Simulation summary

Q: What does transition-state theory on r2SCAN+rVV10 (no better than guessing on published processes) give for the initial uptake of isopropoxodimethylaluminium after the inhibitor acetic acid (100 Pa; a full layer wherever it stays) on bare copper(111) versus amorphous Al2O3, OH coverage 7.2 nm⁻² (precursor partial pressure 10 Pa) (remark: this method missed its lab check on sticking probabilities; first steps on ideal surfaces, not a film's selectivity; one patch of a glass that a learned potential made; the slab has a lower form; this approach missed its lab check on selectivity; uptake on Al2O3 may be too low; uptake on Cu(111) is rough)?
A: The lg of the substrate-to-substrate uptake rate ratio, Cu(111) divided by Al2O3, T = 150 °C is 15.5, the lg of the substrate-to-substrate uptake rate ratio, Cu(111) divided by Al2O3, T = 250 °C is 13.3 and the lg of the substrate-to-substrate uptake rate ratio, Cu(111) divided by Al2O3, T = 350 °C is 11.8.